Simulation summary

At the r²SCAN+D3(BJ)-ATM level, Li₃VS₂Se₂ in No. 35 shows an atomic volume of 26.4 Å³ per atom.